Calculated properties

Crystal; System; Functional; Remark; Result
insertion channel of the gas-phase SiF2 + NiCl2 reaction leading to Ni(SiClF2)Cl; -; transition-state theory with Eckart tunneling on PBE0-D3(BJ)//ωB97X-D3(BJ); "the same calculation in ωB97M-V missed its lab check on rates; in ωB97M-V at 300 °C it's limited by collisions, so only an upper bound; needs a change of spin, so may be far slower; overstated, as the saddle lies below the reactants; may be far slower at low pressure"; "log10 of the high-pressure rate constant k∞ (cm³ molecule⁻¹ s⁻¹) on the triplet potential energy surface at T = 100 °C -9.5; log10 of the high-pressure rate constant k∞ (cm³ molecule⁻¹ s⁻¹) on the triplet potential energy surface at T = 200 °C -9.4; log10 of the high-pressure rate constant k∞ (cm³ molecule⁻¹ s⁻¹) on the triplet potential energy surface at T = 300 °C -9.4; log10 of the high-pressure rate constant k∞ (cm³ molecule⁻¹ s⁻¹) on the triplet potential energy surface at T = 400 °C -9.3"
gas-phase silylation reaction MoO2I2 + SiHCl3 → MoO2(SiCl3)I + HI; -; transition-state theory with Eckart tunneling on PBE0-D3(BJ)//ωB97X-D3(BJ); not checked against measurements; "log10 of the high-pressure-limit rate constant (cm³ molecule⁻¹ s⁻¹) at 100 °C -35.8; log10 of the high-pressure-limit rate constant (cm³ molecule⁻¹ s⁻¹) at 200 °C -31.3; log10 of the high-pressure-limit rate constant (cm³ molecule⁻¹ s⁻¹) at 300 °C -28.4; log10 of the high-pressure-limit rate constant (cm³ molecule⁻¹ s⁻¹) at 400 °C -26.3"
reaction of Sn(NH2)Cl3 with NH3 to form Sn(NH2)2Cl2 and HCl in the gas phase; -; transition-state theory with Eckart tunneling on r2SCAN-D4//ωB97X-D3(BJ); the same calculation in ωB97M-V missed its lab check on rates; "log10 of the high-pressure-limit rate constant (cm³ molecule⁻¹ s⁻¹) at 100 °C -19.4; log10 of the high-pressure-limit rate constant (cm³ molecule⁻¹ s⁻¹) at 200 °C -17.7; log10 of the high-pressure-limit rate constant (cm³ molecule⁻¹ s⁻¹) at 300 °C -16.8; log10 of the high-pressure-limit rate constant (cm³ molecule⁻¹ s⁻¹) at 400 °C -16.3"
the gas-phase ligand exchange WOF4 + In(CH3)3 → WO(CH3)F3 + In(CH3)2F; -; transition-state theory with Eckart tunneling on PW6B95-D3(BJ)//ωB97X-D3(BJ); not checked against measurements; "log10 of the high-pressure-limit rate constant (cm³ molecule⁻¹ s⁻¹) at 100 °C -16.2; log10 of the high-pressure-limit rate constant (cm³ molecule⁻¹ s⁻¹) at 200 °C -16.0; log10 of the high-pressure-limit rate constant (cm³ molecule⁻¹ s⁻¹) at 300 °C -15.8; log10 of the high-pressure-limit rate constant (cm³ molecule⁻¹ s⁻¹) at 400 °C -15.6"
gas-phase reaction HfCpCl3 + Si(OH)(OSiH3)3 → Hf(OH)Cl3 + Si(OSiH3)3(cyclo[CHCHCHCHCH]); "second reactant: a molecular model of a lone silanol; surface modeled: silica"; transition-state theory with Eckart tunneling on PW6B95-D3(BJ)//ωB97X-D3(BJ); "not checked against measurements; another of the model's groups binds in the highest saddle, which may lie too low"; "log10 of the high-pressure-limit rate constant (cm³ molecule⁻¹ s⁻¹) at 100 °C -34.2; log10 of the high-pressure-limit rate constant (cm³ molecule⁻¹ s⁻¹) at 200 °C -31.0; log10 of the high-pressure-limit rate constant (cm³ molecule⁻¹ s⁻¹) at 300 °C -28.8; log10 of the high-pressure-limit rate constant (cm³ molecule⁻¹ s⁻¹) at 400 °C -27.2"
formation of Si(CH2)(CH3)3 and HCl from Si(CH3)4 and a free Cl atom via gas-phase abstraction; -; transition-state theory with Eckart tunneling on CCSD(T)//ωB97X-D3(BJ); this method's rates of abstraction were about tenfold off measurements; "log10 of the high-pressure-limit rate constant (cm³ molecule⁻¹ s⁻¹) at 100 °C -10.3; log10 of the high-pressure-limit rate constant (cm³ molecule⁻¹ s⁻¹) at 200 °C -10.4; log10 of the high-pressure-limit rate constant (cm³ molecule⁻¹ s⁻¹) at 300 °C -10.5; log10 of the high-pressure-limit rate constant (cm³ molecule⁻¹ s⁻¹) at 400 °C -10.5"
vapor-phase conversion of Al(CH3)2Cl and CF3 into Al(CH2)(CH3)Cl and CHF3 by an abstraction mechanism; -; transition-state theory with Eckart tunneling on CCSD(T)//ωB97X-D3(BJ); this method's rates of abstraction were about tenfold off measurements; "log10 of the high-pressure-limit rate constant (cm³ molecule⁻¹ s⁻¹) at 100 °C -19.0; log10 of the high-pressure-limit rate constant (cm³ molecule⁻¹ s⁻¹) at 200 °C -18.2; log10 of the high-pressure-limit rate constant (cm³ molecule⁻¹ s⁻¹) at 300 °C -17.6; log10 of the high-pressure-limit rate constant (cm³ molecule⁻¹ s⁻¹) at 400 °C -17.1"
vapor-phase conversion of Pt(CH3)2(CO)2 and CH3 into Pt(CH2)(CH3)(CO)2 and CH4 by an abstraction mechanism; -; transition-state theory with Eckart tunneling on PBE0-D3(BJ)//ωB97X-D3(BJ); not checked against measurements; "log10 of the high-pressure-limit rate constant (cm³ molecule⁻¹ s⁻¹) at 100 °C -16.7; log10 of the high-pressure-limit rate constant (cm³ molecule⁻¹ s⁻¹) at 200 °C -16.1; log10 of the high-pressure-limit rate constant (cm³ molecule⁻¹ s⁻¹) at 300 °C -15.6; log10 of the high-pressure-limit rate constant (cm³ molecule⁻¹ s⁻¹) at 400 °C -15.2"
exchange reaction MoBr4(g) + SiH2Cl2(g) → MoHBr3(g) + SiHBrCl2(g); -; transition-state theory with Eckart tunneling on ωB97M-V//ωB97X-D3(BJ); "not checked against measurements; part of the path wasn't followed, so the barrier may be higher"; "log10 of the high-pressure-limit rate constant (cm³ molecule⁻¹ s⁻¹) at 100 °C -27.9; log10 of the high-pressure-limit rate constant (cm³ molecule⁻¹ s⁻¹) at 200 °C -25.1; log10 of the high-pressure-limit rate constant (cm³ molecule⁻¹ s⁻¹) at 300 °C -23.3; log10 of the high-pressure-limit rate constant (cm³ molecule⁻¹ s⁻¹) at 400 °C -22.0"
the gas-phase abstraction SiH(CH3)3 + Cl → Si(CH3)3 + HCl; -; transition-state theory with Eckart tunneling on r2SCAN-D4//ωB97X-D3(BJ); "in ωB97M-V at 300 °C it's limited by collisions, so only an upper bound; overstated, as the saddle lies below the reactants"; "log10 of the high-pressure-limit rate constant (cm³ molecule⁻¹ s⁻¹) at 100 °C -9.3; log10 of the high-pressure-limit rate constant (cm³ molecule⁻¹ s⁻¹) at 200 °C -9.3; log10 of the high-pressure-limit rate constant (cm³ molecule⁻¹ s⁻¹) at 300 °C -9.3; log10 of the high-pressure-limit rate constant (cm³ molecule⁻¹ s⁻¹) at 400 °C -9.2"
reaction of WCl4F with HF to form WCl3F2 and HCl in the gas phase; -; transition-state theory with Eckart tunneling on ωB97M-V//ωB97X-D3(BJ); "this method missed its lab check on rates; strong spin-orbit coupling is left out"; "log10 of the high-pressure-limit rate constant (cm³ molecule⁻¹ s⁻¹) at 100 °C -13.2; log10 of the high-pressure-limit rate constant (cm³ molecule⁻¹ s⁻¹) at 200 °C -13.2; log10 of the high-pressure-limit rate constant (cm³ molecule⁻¹ s⁻¹) at 300 °C -13.1; log10 of the high-pressure-limit rate constant (cm³ molecule⁻¹ s⁻¹) at 400 °C -13.0"
exchange reaction ScBr3(g) + SiF4(g) → ScBr2F(g) + SiBrF3(g); -; transition-state theory with Eckart tunneling on ωB97M-V//ωB97X-D3(BJ); "not checked against measurements; part of the path wasn't followed, so the barrier may be higher"; "log10 of the high-pressure-limit rate constant (cm³ molecule⁻¹ s⁻¹) at 100 °C -15.7; log10 of the high-pressure-limit rate constant (cm³ molecule⁻¹ s⁻¹) at 200 °C -15.4; log10 of the high-pressure-limit rate constant (cm³ molecule⁻¹ s⁻¹) at 300 °C -15.2; log10 of the high-pressure-limit rate constant (cm³ molecule⁻¹ s⁻¹) at 400 °C -15.0"
gas-phase reaction between Hf(N(CH3)2)4 and SiH(CH3)3 that forms HfH(N(CH3)2)3 and Si(CH3)3(N(CH3)2); -; transition-state theory with Eckart tunneling on PW6B95-D3(BJ)//ωB97X-D3(BJ); not checked against measurements; "log10 of the high-pressure-limit rate constant (cm³ molecule⁻¹ s⁻¹) at 100 °C -22.5; log10 of the high-pressure-limit rate constant (cm³ molecule⁻¹ s⁻¹) at 200 °C -21.3; log10 of the high-pressure-limit rate constant (cm³ molecule⁻¹ s⁻¹) at 300 °C -20.5; log10 of the high-pressure-limit rate constant (cm³ molecule⁻¹ s⁻¹) at 400 °C -19.9"
gas-phase protolysis InCp + CH3C(O)OH → In(CH3C(O)O) + CpH; -; transition-state theory with Eckart tunneling on ωB97M-V//ωB97X-D3(BJ); this method missed its lab check on rates; "log10 of the high-pressure-limit rate constant (cm³ molecule⁻¹ s⁻¹) at 100 °C -21.1; log10 of the high-pressure-limit rate constant (cm³ molecule⁻¹ s⁻¹) at 200 °C -19.8; log10 of the high-pressure-limit rate constant (cm³ molecule⁻¹ s⁻¹) at 300 °C -18.8; log10 of the high-pressure-limit rate constant (cm³ molecule⁻¹ s⁻¹) at 400 °C -18.1"
exchange reaction SiF4(g) + TiCl4(g) → SiClF3(g) + TiCl3F(g); -; transition-state theory with Eckart tunneling on r2SCAN-D4//ωB97X-D3(BJ); not checked against measurements; "log10 of the high-pressure-limit rate constant (cm³ molecule⁻¹ s⁻¹) at 100 °C -26.5; log10 of the high-pressure-limit rate constant (cm³ molecule⁻¹ s⁻¹) at 200 °C -23.8; log10 of the high-pressure-limit rate constant (cm³ molecule⁻¹ s⁻¹) at 300 °C -22.1; log10 of the high-pressure-limit rate constant (cm³ molecule⁻¹ s⁻¹) at 400 °C -20.8"
gas-phase protolysis of SiCl2(CH3)(N(CH3)2) by HCl to SiCl3N(CH3)2 + CH4; -; transition-state theory with Eckart tunneling on CCSD(T)//ωB97X-D3(BJ); the same calculation in ωB97M-V missed its lab check on rates; "log10 of the high-pressure-limit rate constant (cm³ molecule⁻¹ s⁻¹) at 100 °C -42.5; log10 of the high-pressure-limit rate constant (cm³ molecule⁻¹ s⁻¹) at 200 °C -36.5; log10 of the high-pressure-limit rate constant (cm³ molecule⁻¹ s⁻¹) at 300 °C -32.5; log10 of the high-pressure-limit rate constant (cm³ molecule⁻¹ s⁻¹) at 400 °C -29.7"